Compound  Case  Functional  Remark  ¹⁷O quadrupole coupling C_Q (eQV_zz/h) [MHz]
low-density a-InGaZnO4 (ρ = 5.53 g/cm³)  O atom (bonded to 1 In, 1 Ga and 1 Zn; 2.13 Å from the defect) at interstitial H (charge +1; as a hydroxyl; nearest metals Ga at 2.4 Å, Ga at 2.6 Å, Zn at 2.6 Å, Zn at 2.9 Å and Ga at 3.0 Å)  LAK on r2SCAN geometries  such values missed their lab check; a learned potential made the glass; the sign means little, as η is near 1  -1.87